At the rSCAN level, KHBr2 (space group I4/mcm) shows a m_h* (harmonic average over directions) of 1.050 mₑ.
According to DFT-r2SCAN, K4Na2PBi (space group P-6m2) has a m_h* (harmonic average over directions) of 0.425 mₑ, a modulus of rigidity (Hill average) of 10.24 GPa, a modulus of elasticity (Hill average) of 25.45 GPa, an elastic modulus C11 of 33.00 GPa and an elastic modulus C12 of 11.48 GPa.